compound, space group, system, theory, remark, defect formation energy [eV]
Ga3N2As, P63mc, "neutral Ga vacancy (next to 3 N), 48-atom cell, from the pure elements", WC, doubtful: it includes the strain energy of another functional's geometry, 1.20
In₃Pd₇, "C2/m, no. 12", "neutral V_Pd (site 1 of 4), supercell size: 30 atoms, chemical potential limit: Pd-rich", MS1, doubtful: it includes the strain energy of another functional's geometry, 1.32
MgLa2Au3Ga4, P-4m2, "neutral Mg interstitial, 30-atom cell, from the pure elements", PET-MAD-S 1.6 (machine-learned potential), -, 2.30
GaAl5P6, R3, "neutral P vacancy (site 2 of 4), 48-atom cell, from the pure elements", DFT-LDA, doubtful: it includes the strain energy of another functional's geometry, 4.58
BaNi2Sn2O7, I4/mmm, "neutral O vacancy (3-fold site), 24-atom cell, from the pure elements", r²SCAN, not the ground state; doubtful: it includes the strain energy of another functional's geometry, 4.70
La12Y3In, P4/mmm, "neutral In interstitial, 32-atom cell, from the pure elements", PET-OMat-S (machine-learned potential), -, 0.58
Co₆Fe₅Mn, "Immm, no. 71", "neutral Mn_Co (next to 6 Fe and 2 Mn), 24-atom simulation cell, with respect to the elemental phases", HSE, doubtful: it includes the strain energy of another functional's geometry, 2.05
TiCa₂O₄, "Fddd, no. 70", "neutral V_Ca, 28-atom simulation cell, with respect to the elemental phases", GGA-PBEsol, -, 9.61
La₂PTe, "R3̄m, no. 166", "neutral V_P, 28-atom simulation cell, with respect to the elemental phases", r²SCAN, -, 4.51
Si₇Ge₃Sn₄, "P1, no. 1", "neutral V_Ge (next to 3 Si and 1 Sn), 28-atom simulation cell, with respect to the elemental phases", r2SCAN+SOC, doubtful: it includes the strain energy of another functional's geometry, 1.31
Ta₅BGe₃, "P6₃/mcm, no. 193", "neutral V_Ta (8-fold site), 36-atom simulation cell, with respect to the elemental phases", SOGGA, doubtful: it includes the strain energy of another functional's geometry, 1.25
SnAu₂Ti, "P4/mmm, no. 123", "neutral V_Sn, 32-atom simulation cell, with respect to the elemental phases", PET-OMAD-S (machine-learned potential), -, 1.90
Sn₂Pb₃MgSe₆, "P3m1, no. 156", "neutral V_Sn (site 1 of 2), 36-atom simulation cell, with respect to the elemental phases", r²SCAN, doubtful, 0.93
FeNb₄P, "P4/mcc, no. 124", "neutral Nb_Fe, 24-atom simulation cell, with respect to the elemental phases", AM05, doubtful: it includes the strain energy of another functional's geometry, 2.42
TiHf₆N₇, "R3̄, no. 148", "neutral Hᵢ, 28-atom simulation cell, with respect to the elemental phases", HSE, doubtful: it includes the strain energy of another functional's geometry, 1.55
Ni₄GeSi, "P4mm, no. 99", "neutral V_Si, 24-atom simulation cell, with respect to the elemental phases", optB88-vdW, doubtful: it includes the strain energy of another functional's geometry, 2.70
Cu₅Ni₅Sc₂, "Pmmm, no. 47", "neutral Scᵢ, 24-atom simulation cell, with respect to the elemental phases", r2SCAN+rVV10, -, 0.81
Ga₂NiRh₄Y, "P4/mmm, no. 123", "neutral V_Rh, 32-atom simulation cell, with respect to the elemental phases", GGA-PBEsol, -, 1.15
K7NbAs4, Pmn21, "neutral K vacancy (11-fold site), 24-atom cell, from the pure elements", r2SCAN+D3(BJ), doubtful: it includes the strain energy of another functional's geometry, 1.59
In₄Se₃S, "Pm, no. 6", "neutral V_Se (site 1 of 3), 32-atom simulation cell, with respect to the elemental phases", r2SCAN+rVV10, doubtful: it includes the strain energy of another functional's geometry, 2.46
SrCaY4S8, R3m, "neutral S vacancy (next to 1 Ca, 1 Sr and 2 Y), 28-atom cell, from the pure elements", r²SCAN, -, 5.00
HfNbSeTe3, Pm, "neutral Nb-on-Te antisite (site 2 of 3), 24-atom cell, from the pure elements", vdW-DF-C09, doubtful: it includes the strain energy of another functional's geometry, 3.49
Al₄Pd₂RuLa, "R3̄m, no. 166", "neutral Al_Ru, 32-atom simulation cell, with respect to the elemental phases", MS0, doubtful: it includes the strain energy of another functional's geometry, 1.80
CuAuBa₂, "Amm2, no. 38", "neutral V_Ba (6-fold site), 24-atom simulation cell, with respect to the elemental phases", PET-OMAD-S (machine-learned potential), -, 1.50